{"formula": "bare TiN(100) vs. a-SiO2, σ(OH) = 4.1 nm⁻²", "case": "initial uptake of tricarbonyl(trimethylenemethane)ruthenium after the inhibitor 1-hexyne (100 Pa; a full layer wherever it stays), precursor pressure at the surface 10 Pa", "xc": "transition-state theory on rev-vdW-DF2//r²SCAN+rVV10 (no better than guessing on published processes)", "remark": "this method missed its lab check on sticking probabilities; first steps on ideal surfaces, not a film's selectivity; one patch of a glass that a learned potential made; the limits are for a further step that takes 1 s or no time; the reference surface relaxed to a lower form; the slab has a lower form; this approach missed its lab check on selectivity; uptake on TiN(100) is rough", "lower bound of log10 of the TiN(100)-to-SiO2 uptake-rate ratio at 150 °C": 2.6, "lower bound of log10 of the TiN(100)-to-SiO2 uptake-rate ratio at 250 °C": -25.8, "lower bound of log10 of the TiN(100)-to-SiO2 uptake-rate ratio at 350 °C": -2.2, "upper limit of log10 of the uptake rate on TiN(100) over that on SiO2 at 150 °C": 7.3, "upper limit of log10 of the uptake rate on TiN(100) over that on SiO2 at 250 °C": -20.9, "upper limit of log10 of the uptake rate on TiN(100) over that on SiO2 at 350 °C": 8.5}